[rev-vdW-DF2//r2SCAN+rVV10] clean TiN(100), bis(ethylcyclopentadienyl)ruthenium adsorbed, surface cell area 1.16 nm² (remark: not checked against measurements; its electronic state is in doubt): molecular adsorption energy (negative if bound) = -0.86 eV
[ωB97M-V/SMD//B3LYP-D4] first intermediate in the aqueous cleavage of the Hf-O bond of Hf(OH)3-OHf(OH)3 (a cluster model of HfO2) by two HF, 3 further explicit waters, etchant at 1 mol/L, its parts already together, a path on which the metal first binds the new group; at this point: with the bond whole and a new group other than water on the metal: Hf-O Wiberg bond order (bond to the leaving group) = 0.42, intrinsic atomic orbital charge on the central Hf = 1.77 e, intrinsic atomic orbital charge on the leaving O = -0.81 e, Hf-F Wiberg bond order (new bond) = 0.62
[r2SCAN+rVV10] pseudomorphic V on bare θ-TaN(0001), ending in Ta: lower principal misfit strain (positive if stretched) (against its own bcc (110)) = -1.5 %, higher principal misfit strain (positive if stretched) (against its own bcc (110)) = 20.6 %, biaxial misfit strain (positive if stretched) (against fcc (111) at the same volume per atom) = 10.5 %
[r2SCAN+rVV10] amorphous SiO₂ with a surface OH density of 4.1 nm⁻², band of the bend of OH bonded to Si (mixed with the Si-O stretch of OH bonded to Si; motion of the slab's own bonds; the higher in wavenumber of 2 such; one mode per cell) at the reacting site after the step O-H* + O-SiMe2(NMe2)* → (O)2SiMe2* + HNMe2 (earlier: SiMe2(NMe2)2 binds at O-H and loses NMe2 as HNMe2), 1.5 nm² surface cell (remark: such values missed their lab check in r2SCAN+rVV10; one small patch, and a learned potential made the glass; the product may have lower forms): harmonic wavenumber = 1045 cm-1
[transition-state theory on r2SCAN+rVV10] a-Si₃N₄ with 4.3 NH₂/nm² and 4.3 NH/nm², MoCl5 adsorbed on a full inhibitor layer of hexafluoroacetylacetone (enol) (bound by Hhfac + NH2* → C5HO2F6* + NH3; 1.7 per nm²), less one molecule per cell,, surface cell area 1.16 nm², p = 10 Pa (remark: not checked against measurements; one patch of a glass that a learned potential made; the slab has a lower form; with estimated vibrations): log10 of the equilibrium fractional coverage by the intact molecule, ignoring reactions (400 °C) = -4.5
[r2SCAN ΔSCF on r2SCAN+rVV10 geometries] hydrogen-terminated 4H-SiC(0001) with a single Si–H bond on every outermost Si atom, Hf atom (in Cl3Hf; bonded to 3 Cl, and to Si of the surface) of the adsorbed product of the step Si-H* + HfCl4 → Si-HfCl3* + HCl, coverage = 1.02/nm2 (remark: its lab check passed, but had no case like this; its calibration, in a metal, may not carry over; the product may have lower forms; less sure for a transition metal in a compound): core-level Hf 4f7/2 binding energy (from the vacuum level of the adsorbate-free surface, calibrated to one measured line) = 22.28 eV
[rev-vdW-DF2] Rh(cyclo[CCHCHCHCH])(cod) adsorbed on Rh(211), cod: 1,5-cyclooctadiene (remark: this method missed its lab check): formation energy (against Rh(s), CH4(g) and H2(g)) = 10.19 eV
[one-shot HSE06 on r2SCAN+rVV10 orbitals and geometries] freestanding rutile-type TiO₂ (P42/mnm) nanosheet with (100) faces and a thickness of 6 cation layers, double-sided adsorption, 1 H₂O per side per (2×2) cell of 54 Å² (remark: not checked against measurements; these methods wrongly put other TiO2 phases below rutile): energy relative to the bulk rutile (P42/mnm) phase and free H2O at 0 K = 134.0 meV per cation
[HSE06 on r2SCAN geometries] a-In–Ga–Zn–O with cation ratio In:Ga:Zn = 1:3:2, O atom (bonded to 2 Ga and 1 Zn; 3.10 Å from the defect) at an O vacancy holding one H (charge +1; as H on metal; the missing O was bonded to 2 Ga and 1 Zn; nearest metals Ga at 2.0 Å, Ga at 2.0 Å, Zn at 2.9 Å, Ga at 3.2 Å and Ga at 3.3 Å) (remark: such values missed their lab check; a learned potential made the glass): quadrupole coupling C_Q of ¹⁷O = 5.55 MHz
[ωB97M-V/SMD//B3LYP-D4] second intermediate in the aqueous cleavage of the Ga-N bond of Ga(OH)2(H2O)-NHGa(OH)2(H2O) (a cluster model of GaN) by HF2⁻ with NH4⁺, 3 further explicit waters, etchant at 1 mol/L, its parts already together, a path on which the metal first binds the new group; at this point: with the bond whole and a new group other than water on the metal: Ga-N Wiberg bond order (bond to the leaving group) = 0.52, intrinsic atomic orbital charge on the central Ga = 1.37 e, intrinsic atomic orbital charge on the leaving N = -0.95 e
[PBEsol at r2SCAN's lattice] m-HfO₂, interstitial F atom (Fᵢ), charge -1, C1 symmetry, atom: the defect's F, with 3 Hf and 6 O as neighbours: single-atom (Einstein) wavenumber (stiffest axis, with all other atoms held) = 467 cm-1
[transition-state theory on CCSD(T)//PBE0-D3(BJ)] gas-phase reaction IrCl3 + NH3 → IrCl2(NH2) + HCl (remark: not checked against measurements; the program warned about an electronic state; a large T1 diagnostic; the products need a change of spin; the barrier from the reactants' complex may be much higher): log10 of the rate per molecule in s⁻¹ under 100 Pa of the co-reactant (200 °C) = 3.6, log10 of the rate per molecule in s⁻¹ under 100 Pa of the co-reactant (300 °C) = 3.5, log10 of the rate per molecule in s⁻¹ under 100 Pa of the co-reactant (400 °C) = 3.5